Calculated properties

r2SCAN+U gives MgCoGeO₄ [Imma] a density-of-states mass of conduction electrons of 0.37 m0, an electron effective density of states (Nc) at room temperature of 5.7e+18 cm^-3, a separation between the lowest conduction band and the next one of the same spin of 0.98 eV, an effective mass of holes of 2.4 m0, a hole DOS effective mass of 3.2 m0 and an effective density of states at the valence band edge at room temperature of 1.4e+20 cm^-3.

r2SCAN+rVV10 gives NbIBrCl₂ [Immm] a density-of-states mass of conduction electrons of 3.9 m0, an electron effective density of states (Nc) at room temperature of 1.9e+20 cm^-3, a ΔE to next CB of 0.24 eV, an effective mass of holes of 7.4 m0, a hole DOS effective mass of 15 m0 and an effective density of states at the valence band edge at room temperature of 1.4e+21 cm^-3.